At the PBEsol level, a neutral Zn-on-Cd antisite defect (site 2 of 2) in orthorhombic cadmium zinc sulfide CdZnS<sub>2</sub> in #25 (24-atom cell) shows a calculated widest band gap in the vicinity of the Fermi level of 1.349 eV and a calculated highest occupied to lowest unoccupied eigenvalue gap of 1.349 eV. At the HSE06 level, a Zr-for-Hf substitution in trigonal HfTi<sub>3</sub>Si<sub>2</sub>C<sub>6</sub> in #156 (1 in 4) shows a calculated widest band gap in the vicinity of the Fermi level of 1.456 eV and a calculated highest occupied to lowest unoccupied eigenvalue gap of 1.456 eV. According to HSE06, tetragonal zinc silver niobium sulfide ZnAg<sub>11</sub>Nb<sub>4</sub>S<sub>16</sub> in #121 has a calculated widest band gap in the vicinity of the Fermi level of 1.335 eV, a calculated highest occupied to lowest unoccupied eigenvalue gap of 0.842 eV and a largest local magnetic moment (spin contribution) of 0.291 μB. According to r2SCAN+rVV10, an O-for-F substitution (site 3 of 4) in orthorhombic chromium fluoride CrF<sub>5</sub> in #57 (1 in 20) (remark: doubtful) has a calculated widest band gap in the vicinity of the Fermi level of 1.043 eV.